First-principles data

At the PET-OMAD-S+D3(BJ) (machine-learned potential) level, beta-ZnP2O6 (-1% biaxial strain parallel to (001)) shows an E_strain of 0.452 meV/atom and an average in-plane normal stress (+ tensile, − compressive) of -0.746 GPa. According to DFT (r2SCAN), lithium barium arsenide (LiBaAs) (space group P-6m2, hexagonal) (-2.4% biaxial strain parallel to (0001)) has an E_strain of 10.82 meV/atom and an average in-plane normal stress (+ tensile, − compressive) of -2.521 GPa. According to DFT (PBE), cadmium aluminum niobium sulfide (Cd2AlNbS6) (space group R3, rhombohedral) (+1.5% biaxial strain parallel to (11-20)) has an E_strain of 2.232 meV/atom and an average in-plane normal stress (+ tensile, − compressive) of 1.199 GPa. At the DFT (PBEsol) level, Mo5RuAl2 (space group P-4m2) (-1.6% biaxial strain in the (110) plane) shows an E_strain of 10.73 meV/atom and an average in-plane normal stress (+ tensile, − compressive) of -7.401 GPa.